DFT results

Within LAK on r2SCAN geometries, an O atom (bonded to 1 In, 1 Ga and 1 Zn; 2.95 Å from the defect) at an O vacancy (charge +2; the missing O was bonded to 3 In and 1 Zn; nearest metals In at 2.1 Å, Zn at 2.2 Å, In at 2.4 Å, In at 2.9 Å and Ga at 3.0 Å) in amorphous InGaZnO4 (remark: such values missed their lab check; a learned potential made the glass) is found to have a ¹⁷O quadrupole coupling constant (C_Q) of 4.30 MHz.